{"compound": "monoclinic HfO2", "system": "fluorine–magnesium defect pair (FO–MgHf), charge 0, spin 1/2, on the O site with 3 Hf at a mean 2.08 Å, about C1 symmetry, nucleus: O with 3 Hf at 2.03 to 2.16 Å, 2.88 Å from the atom with the most spin", "method": "r²SCAN on HSE06 geometries", "remark": "this charge is never the stable one", "¹⁷O CQ [MHz]": -1.03, "net spin within the atom's Voronoi cell [electrons]": 0.039}